DFT results

At the HSE06 hybrid DFT level, Al on Ti's site next to a vacancy of O in rutile TiO2 in P42/mnm (charge +2, spin 1/2, about C1 symmetry, nucleus: O with 2 Ti at 1.89 to 2.07 Å and 1 Al at 1.90 Å, 2.57 Å from the atom with the most spin) shows a smallest-magnitude principal value of the ¹⁷O hyperfine tensor of -1.65 MHz, a ¹⁷O principal hyperfine coupling constant (middle by magnitude) of -1.95 MHz, a largest-magnitude principal value of the ¹⁷O hyperfine tensor of -22.3 MHz and a core-polarisation term of the isotropic ¹⁷O HFCC of 5.57 MHz.
According to r²SCAN+rVV10, the reaction N-H* + SiMe3(NMe2) → N-SiMe3* + HNMe2 (SiMe3(NMe2) = (dimethylamino)trimethylsilane) on a-Si₃N₄ with an areal density of 4.3 per nm² for NH₂ and 4.3 per nm² for NH (slab cell with a surface area of 1.16 nm²) (remark: not checked against measurements; its edge-sharing tetrahedra may be unusually reactive; one patch of a glass that a learned potential made; the slab has a lower form) has a reaction energy to the adsorbed products, relative to the separated reactants of -0.91 eV, a reaction energy from the separated reactants to the separated products of -0.42 eV and a gaseous product desorption energy of 0.50 eV.
At the DFT (PBEsol) level, amorphous Al3Ir (melt-quenched) (remark: a learned potential made the glass) shows a min. Ir–Ir NN distance of 2.80 Å, a min. Ir-to-Al NN distance of 2.36 Å and a min. Al–Al NN distance of 2.48 Å.
At the r²SCAN+rVV10 level, one Ar atom in amorphous SiOₓ with x = 1.75 (modelled as Si40O70) (at one cell's bottleneck, in a ring of 7 Si and 6 O atoms, centred 2.44 Å from the nearest atom of the undisturbed glass, closest contact Ar to O 2.71 Å) (remark: the glass is a bond-switching model) shows a jump distance of 5.3 Å, a maximum net host-atom displacement Δr_max for the jump of 0.2 Å, a diffusion barrier of that individual hop from its less stable site, with coarser settings of 0.72 eV and a hopping barrier for that one jump from its deeper minimum, using coarser settings of 0.84 eV.
According to r2SCAN meta-GGA, tetragonal (P42/nmc) ZrO2 with uncompensated vacancies on 1.56% of the O sites (clamped to the polar phase's (001) plane at -2% biaxial strain, in its own lowest orientation, Zr32O63 cell) (remark: not checked against measurements) has a theoretical energy band gap (counting any defect levels) of 1.59 eV.
At the optB88-vdW//rev-vdW-DF2 level, the reaction Ta(N(CH3)2)2N* → Ta(N(CH3)2)N* + N(CH3)2* on N-terminated ε-TaN(10-11) (remark: this method puts whole depositions too far uphill) shows a reaction energy with each species adsorbed separately of 0.42 eV.
At the LAK + Landauer transport level, the CsCl-type NiAl(110) / about 10 Å of melt-quenched Ta2N / CsCl-type NiAl(110) junction (the lowest in energy of 3 small samples, listed from the bottom up, close-packed rows parallel) (remark: the same calculation in r2SCAN missed its lab check on sharp joins of pure metals; a learned potential made the glass; the film is partly ordered) shows a specific resistance of 3.60 fΩ m², an average probability of electron reflection of 78.6 % and a Landauer G/A of 0.2186 ×10¹⁵ S/m².
According to rev-vdW-DF2//r²SCAN+rVV10, the N adatom on the clean buckled-dimer Si(100)-p(2×2) surface (areal density of adsorbates: 0.85 nm⁻²) (remark: the same calculation in r2SCAN+rVV10 missed its lab check) has an electronic adsorption energy ΔE_ads, exothermic negative of -5.46 eV and an E_ads (vs. ½ N₂) of -0.30 eV.
At the ωB97M-V//r²SCAN+rVV10 level, the reaction O-ZrCl3* + H2O → O-ZrCl2(OH)* + HCl (co-reactant's ligand exchange; following O-H* + ZrCl4 → O-ZrCl3* + HCl; the grafted Zr is bonded to one O and one OH of the surface) on amorphous InGaZnO₄ with 6.9×10¹⁴ OH/cm² (lateral cell area of 1.16 nm²) (remark: not checked against measurements; one patch of a glass that a learned potential made; the reference surface relaxed to a lower form) shows an adsorption energy before reaction, E(adsorbed) − E(separated) of -0.84 eV and an energy of reaction from isolated reactants to isolated products, at the best site identified of 0.36 eV.
At the harmonic transition-state theory on rev-vdW-DF2 level, dissociation of adsorbed C₂H₆ into C₂H₅* and H* on Al-terminated θ-CuAl₂(001) (remark: this method missed its lab check on barriers) shows a log10 of the rate constant of the forward reaction in s⁻¹ at 200 °C of -1.8, a log10 of the rate constant of the forward reaction in s⁻¹ at 300 °C of 0.4, a log10 of the rate constant of the forward reaction in s⁻¹ at 400 °C of 2.0, a lg(k_rev/s⁻¹) at 300 °C, site-normalised, unit coverages of 3.1 and a log₁₀ of the surface reaction probability per collision from the gas phase at 300 °C of -11.6.
According to r²SCAN+rVV10, a gain peak (mostly the symmetric C-H stretch of CH3 bonded to O) in the infrared difference spectrum (after less before, reacting groups only, field normal to the surface, 20 cm-1 line width) of the step O-H* + Hf(OMe)4 → O-Hf(OMe)3* + MeOH on α-cristobalite SiO₂(101) with a single-silanol density of 4.9 nm⁻² (A_cell = 1.6 nm²) (remark: not checked against measurements; the product may have lower forms) has an IR intensity increase ΔI per cell, as one line of the same peak height of 93 km/mol.
At the rev-vdW-DF2 level, Mo(CO)₃ adsorbed on the Mo(110) surface precovered with 11.4 × 10^14 O atoms/cm² (lateral cell area: 1.75 nm²) (remark: the layer rearranges into a higher form than its reference, and a lower one may exist; the layer has a lower arrangement that the search missed) shows a shortest Mo(adsorbate)–Mo(surface) bond length of 2.64 Å, a shortest adsorbate-to-substrate C–Mo bond distance of 2.62 Å, a shortest adsorbate-to-substrate O–Mo bond distance of 2.30 Å, a r_max(Mo–C), adsorbate-internal bonds of 2.07 Å and a r_max(C–O), adsorbate-internal bonds of 1.22 Å.